With rSCAN, we obtain for Cs₂SnBr₂Cl₂I₂ [Fmmm] (remark: doubtful: it includes the strain energy of another functional's geometry) a formation energy per atom of -1.5 eV/atom.
As measured, bulk TiO2 (anatase, I41/amd) has a band gap of 3.23 eV. With DFT (PBEsol), we obtain for a (010) slab of baddeleyite TiO₂ (4.9 Å film) a calculated band gap Eg of 2.9 eV.
Calculations on a (001) slab of Pd₂Au₅Ag₂ [C2/m] (8.1 Å film) with DFT (PBEsol) yield a vacuum work function of 4.9 eV.
With BLYP, we obtain for a (110) slab of Sc₂NbZn [P4/mmm] (8.7 Å film) (remark: doubtful: it includes the strain energy of another functional's geometry) a surface energy γ of 1.0 J m-2.
Calculations on Si substituting for Ge in Ti4AlGeC2 [P-6m2] (1 in 4) with DFT-LDA yield a density of states within about 0.4 eV of the Fermi energy of 0.403 states/eV per atom.
With N12-SX, we obtain for a (100) slab of Zn₂AlNO₂ [Cmc2₁] (4.7 Å film) a calculated Eg^dir of 3.551 eV.
With HSEsol, we obtain for substitutional Bi on the Te site in ZrNbSe₂Te₂ [P2/m] (1 in 8) a density of states within about 0.4 eV of the Fermi energy of 0.423 states/eV per atom.
Calculations on the (010) surface of SrMg5In2 [Immm] (4.3 Å film) with r2SCAN meta-GGA yield a surface energy γ of 0.7 J m-2.
With OFR2, we obtain for substitutional Pt on the Au site in Ca₄AuGa₃ [Pmm2] (1 in 4) (remark: doubtful: it includes the strain energy of another functional's geometry) a substitutional energy of -0.5 eV.
With vdW-DF-cx, we obtain for a (110) slab of BaSr₂Zn [P4mm] (8.5 Å film) (remark: doubtful) a density of states within about 0.2 eV of the Fermi energy of 0.976 states/eV per atom.
Calculations on a neutral Co-on-Pd antisite defect (next to 10 Co and 2 Pd) in Co₅Pd₃ [I4/mmm] (32-atom cell) with DFT (PBEsol) yield a mean outward NN displacement Δr around the defect of -0.054 Å and a maximum change in position of a host atom of 0.066 Å.
With DFT (PBEsol), we obtain for the (010) surface of La2ZnPtO6 [P21/c] (11.4 Å film) a calculated band gap Eg of 0.5 eV.
With r2SCAN meta-GGA, we obtain for YAgAl4Ge2 [R-3m] a lattice parameter along the a axis of 4.209 Å, a lattice parameter c of 31.05 Å, a crystal density of 4.706 g/cm³, an average nearest-neighbor distance of 2.622 Å and a minimum distance between any two atoms of 2.563 Å.
Calculations on a neutral Ga vacancy (10-fold site) in V5Ga3 [Fmmm] (32-atom cell, V-rich) with HSE06 hybrid DFT (remark: doubtful: it includes the strain energy of another functional's geometry) yield a defect formation enthalpy ΔHf of 3.0 eV.
With EAM (force field), we obtain for Fe₂Co₂Pd [I4/mmm] an incompressibility of 182 GPa.
Calculations on SrRuGa [P4/nmm] with DFT-LDA yield a density of states within about 0.2 eV of the Fermi energy of 0.687 states/eV per atom.
Calculations on the (110) surface of ScPtAgZn [F-43m] (9.0 Å film) with r2SCAN meta-GGA yield an average nearest-neighbor distance of 2.631 Å, a film thickness t from the outermost nuclear positions of 8.343 Å and a minimum distance between any two atoms of 2.524 Å.
With SOGGA, we obtain for substitutional Ti on the Hf site (site 2 of 2) in Hf₂Pt₃Ni₃ [P6₃/mmc] (1 in 12) a density of states within about 0.4 eV of the Fermi energy of 0.232 states/eV per atom.
Calculations on substitutional Ni on the Al site in Y₃ZnAl₂ [P4/mmm] (1 in 8) with WC yield a density of states within about 0.4 eV of the Fermi energy of 0.681 states/eV per atom.
With HISS, we obtain for a (010) slab of Ca₅ZnO₆ [C2/m] (10.0 Å film) an E_vac − E_CBM of 1.0 eV.
With DFT (PBEsol), we obtain for a neutral Bi-on-Sr antisite in Sr4Au3Bi [I4/mmm] (32-atom cell) a density of states within about 0.4 eV of the Fermi energy of 0.458 states/eV per atom.
With DFT-LDA, we obtain for substitutional Ge on the Al site (site 2 of 2) in Sc₂InAl₃N₆ [P3̄m1] (1 in 12) (remark: doubtful: it includes the strain energy of another functional's geometry) a substitutional energy of 3.6 eV.
With PET-OMAD-S (machine-learned potential), we obtain for CaY₂As₂ [P4/mbm] (remark: without LO-TO splitting) a maximum zone-center phonon frequency (no LO-TO splitting) of 220 cm^-1.
With r2SCAN meta-GGA, we obtain for Ta2Pb2Se3S [Cm] a V/N of 24 Å^3/atom.